compound, symmetry, system, method, theoretical min. direct gap [eV]
CdInSbSe, R3m, on the lattice of CdGaSbSe, HSE, 0.536